Compound & Space group & Case & Theory & Remark & Result \\
\hline
Y$_{16}$Bi$_{15}$CrO$_{48}$ & P1, No. 1 & - & DFT-r2SCAN & - & ρ$_{calc}$ 7.02 g cm⁻³; atomization energy per atom 5.55 eV per atom \\
Al$_7$AsTe$_{16}$O$_{44}$ & P1, No. 1 & start: r²SCAN & G₀W₀@r²SCAN & - & smallest direct quasiparticle gap from G0W0 on top of r2SCAN 4.58 eV; energy difference between the lowest direct and fundamental quasiparticle gaps (G₀W₀, r²SCAN starting point) 0.05 eV \\
Ba7Cu16AlO16 & I-42m & - & DFT-PBEsol & - & cell volume per atom 15.2 Å³ per atom \\
Cd$_2$TeCl$_3$ & P2$_1$/c, No. 14 & - & r²SCAN+D4 & - & ρ$_{calc}$ 4.46 g cm⁻³; formation energy with respect to competing phases 62 meV per atom \\
Na$_3$CuI$_4$ & Pmn2$_1$, No. 31 & - & DFT-r2SCAN & - & bulk modulus B 15 GPa \\
Mg4CdS5 & P3m1 & - & a fit to the RPA's screening (on r²SCAN's bands) & - & inverse screening length 1.20 Å⁻¹ \\
Ruddlesden-Popper Sr$_3$Fe$_2$O$_6$ & - & - & DFT-r2SCAN & - & bulk modulus B 120 GPa \\
U$_2$NiC$_2$ & I4/mmm, No. 139 & (110) surface plane & DFT-r2SCAN & - & surface energy 1.42 J/m2 \\
KTl$_2$BSe$_3$ & P2$_1$/m, No. 11 & (10$\bar{2}$) surface plane & r²SCAN+rVV10 & - & surface energy 0.27 J/m2 \\
Ca$_6$MoO$_8$ & Fm$\bar{3}$m, No. 225 & - & r²SCAN+U & - & ρ$_{calc}$ 3.63 g cm⁻³; formation energy with respect to competing phases 9 meV per atom \\
Co4Ga3Pb & R-3m & - & DFT-r2SCAN & - & enthalpy of formation 0.10 eV per atom \\
BiSbTeSe2 & R3m & - & optB86b-vdW & - & enthalpy of formation -0.29 eV per atom \\
HfWRe & Imma & (301) surface & DFT-r2SCAN & - & surface energy 3.32 J/m2 \\
Au$_8$CrO$_4$(AsO$_4$)$_7$ & C2, No. 5 & - & DFT-r2SCAN & the magnetic order is undecided & maximum local moment m$_{max}$ 0.68 Bohr magnetons; magnetization 0.02 T \\
GdB$_2$O$_4$F & P2$_1$/c, No. 14 & - & DFT-HSE06 & - & calculated E$_g$^dir 7.02 eV; calculated band-gap energy (incl. SOC) 6.73 eV \\
Y$_5$In$_2$O$_2$ & Imma, No. 74 & - & DFT-r2SCAN & with most of the surface rearranged & elongation of the equilibrium crystal habit 1.06; Wulff shape flatness 1.031; Wulff area fraction of the main facet family 36 %; area-weighted mean surface energy from the Wulff construction 0.96 J/m2; formation energy E$_f$ of 5 nm NPs -1.504 eV per atom; sphericity Ψ of the equilibrium particle shape 0.95 \\